[DFT (LDA)] Co2ZrSi2 (I4/mmm), +3% biaxial strain in the (100) plane: volume = 13.3 Å³ per atom
[hybrid DFT (HSE06)] Ni6HfGe4 (P-6m2): theoretical bandgap = 0.00 eV